Computed values

SrZn2Cu3 in P6/mmm by DFT-PBE (remark: doubtful: it includes the strain energy of another functional's geometry) -> E_mix (ref. SrCu5 and SrZn5, both P6/mmm) -11.67 meV/atom